ordered Ga0.5Al0.5Sb (R3m), (11-20) surface, 4.4 Å thick / RPBE (remark: doubtful: it includes the strain energy of another functional's geometry) / surface energy γ: 0.32 J/m2